DFT results

rVV10 gives a two-dimensional (2D) nanosheet of ordered Hf0.5Zr0.5Se2 (uniaxially strained by +1% along a shortest lattice vector) (remark: doubtful) an electron band mass of 0.29 mₑ.
PW91 gives AuInSe2 [#140] (remark: doubtful) a DOS within ~0.2 eV of E_F of 0.158 states/eV per atom.
DFT-HSE06 predicts that HfZrS2Se2 [#8] (uniaxially strained by +2.25% along [001]) has a calculated smallest valence-to-conduction band gap at the same k-point of 1.177 eV.
GW (G0W0@PBEsol) predicts that zinc-blende CdTe [F-43m] has a calculated smallest valence-to-conduction band gap at the same k-point of 1.293 eV. In experiments on it, the band gap is 1.44 eV (β, 300 K).